Simulation summary

Compound, Space group, Case, Theory, Remark, Maximum zone-center phonon frequency (no LO-TO splitting) [cm-1]
rhombohedral In4As3Sb, #160, "biaxially strained by -1.5% in the (0001) plane, cell otherwise fixed", r2SCAN meta-GGA, without LO-TO splitting, 226
HgScAu2Si2, P-6m2, +4.5% biaxial strain in the (0001) plane, DFT (PBEsol), without LO-TO splitting, 279
orthorhombic CdBeSSe, #31, "biaxially strained by +2.4% in the (001) plane, cell otherwise fixed", r2SCAN meta-GGA, without LO-TO splitting, 527
cubic ZrZnNi4, #216, pressure: 2.5 GPa, HSE06 hybrid DFT, without LO-TO splitting, 394
NbRu2Al, Fm-3m, +1.5% uniaxial strain along [111], HSE06 hybrid DFT, without LO-TO splitting, 314
monoclinic In2GaAlP4, #6, "-3% [010] uniaxial strain, lateral dimensions fixed", r2SCAN meta-GGA, without LO-TO splitting, 434
tetragonal Ta2Sn, #139, -, PET-MAD-S 1.6 (machine-learned potential), without LO-TO splitting, 177
orthorhombic CsRbLi2Zn2O4, #21, "+2% [001] uniaxial strain, lateral dimensions fixed", r2SCAN+D3(BJ)-ATM, without LO-TO splitting, 559